crystal  space group  case  experimental value  theory  remark  result
AgCuIn2Te4  I-42m  Cd substitutional on Ag (Cd_Ag), 1 of 4 replaced  -  PBEsol  -  calculated gap between filled and empty levels 0.000 eV
Ti4SiC2S  P-6m2  neutral S vacancy (V_S), 32-atom supercell, referenced to the pure elements  -  r²SCAN-L  doubtful: it includes the strain energy of another functional's geometry  formation energy 3.64 eV
Y2Hf2N3(001) slab  C2/m  16.4 Å thick  -  r²SCAN+SOC  doubtful: it includes the strain energy of another functional's geometry  surface energy 1.80 J/m2
SrFeSn3  Fmm2  -  -  BEEF-vdW  -  calculated band gap 0.00 eV
CuZnBi  F-43m  Te substitutional on Bi (Te_Bi), 25% Te substitution  -  MS2  doubtful  density of states within about 0.4 eV of the Fermi level 0.277 states/eV per atom
Co2Ni3Pd3  P2/m  -  -  r2SCAN  -  calculated band gap 0.00 eV
TiTaNb  I4mm  (100) surface, 4.9 Å film  -  r2SCAN  -  mean distance to the nearest neighbour 2.719 Å; distance between the film's outermost nuclei 3.034 Å; shortest distance between two atoms 2.701 Å
Zr12C6As2PSe3  P-62m  -  -  r²SCAN+SOC  -  formation energy -1.31 eV/atom
V8GaC4  P-1  neutral vanadium vacancy (Vac_V) (site 2 of 4), periodic cell with 26 atoms  -  r2SCAN  -  mean outward shift of the defect site's first shell of neighbours 0.024 Å; largest shift of a host atom 0.104 Å
tin(II) sulfide  Cmc21  ultrathin sheet, number of layers: 1  bulk SnS (α, orthorhombic): smallest direct gap = 1.3 eV  HISS  -  calculated smallest direct gap 2.546 eV
La2PtPd5  Pbam  neutral La vacancy (V_La), periodic cell with 32 atoms  -  HSE06  -  density of states within about 0.4 eV of the Fermi level 0.279 states/eV per atom
vanadium aluminium carbide MAX phase  -  Cu substitutional on vanadium (Cu_V), 1 of 16 replaced  -  rMS-RPBEl  -  density of states within about 0.4 eV of the Fermi level 0.534 states/eV per atom